DFT results

Calculations on the second transition state in the aqueous cleavage of the B-O bond of B(OH)2-OSi(OH)3 (a cluster model of borosilicate glass) by HF (3 further explicit waters, etchant at 1 mol/L, associative path; at this point: H transfer) with ωB97M-V/SMD//B3LYP-D4 yield a Wiberg bond index of the B–O bond to the leaving group of 0.58, an IAO partial charge of the central B of 0.96 e and an intrinsic atomic orbital (IAO) charge of the departing oxygen of -0.82 e.